Calculated properties

La2Pd4GaAl3 (C222), neutral V_{Al} center (4-fold site), supercell size: 30 atoms, reference: pure elements by r²SCAN+SOC (remark: doubtful: it includes the strain energy of another functional's geometry) -> defect formation energy 1.71 eV